DFT results

| Formula | Space group | Case | Functional | Remark | Substitution energy [eV] |
|---|---|---|---|---|---|
| Sb2Se2Te | R-3m | S substituting for Se, 1 in 14 | rVV10 | - | -0.1 |
| Y4O | Pm-3m, cubic | Hf-on-Y substitution (12-fold site), substituted fraction x = 1/32 | DFT (PBEsol) | - | 0.2 |
| InPd3 | Pm-3m, cubic | Fe-on-In substitution, substituted fraction x = 1/8 | hybrid DFT (HSE06) | doubtful: it includes the strain energy of another functional's geometry | 1.2 |
| Ba5Ag2Sn | Fmmm | Pb substituting for Ag, 1 in 8 | SOGGA11 | doubtful: it includes the strain energy of another functional's geometry | -1.4 |
| chalcopyrite InAgS2 | - | Au-on-In substitution, substituted fraction x = 1/8 | r2SCAN+D3(BJ) | doubtful: it includes the strain energy of another functional's geometry | 3.3 |
| In5Al3As2Sb6 | Pm | Te substituting for As (next to 3 Al and 1 In), 1 in 4 | DFT-LDA | doubtful | 0.3 |
| InAgMg2Se4 | Cm, monoclinic | Cu-on-Ag substitution, substituted fraction x = 1/4 | DFT (r2SCAN) | - | 0.0 |
| Ti2CaO4 | Cmcm, orthorhombic | Cl-on-O substitution (next to 2 Ca and 3 Ti), substituted fraction x = 1/24 | MACE-MPA-0 (machine-learned potential) | - | 4.4 |